{"compound": "Sc diffusion along the Σ11 (113)[1-10] symmetric tilt grain boundary in fcc Rh", "method": "r2SCAN", "remark": "this method missed its lab check", "substitutional Sc energy relative to the most stable Sc site there [eV]": 0.00, "relative stability of the Sc_Rh–V_Rh pair (energy above the most stable Sc state there) [eV]": 0.77}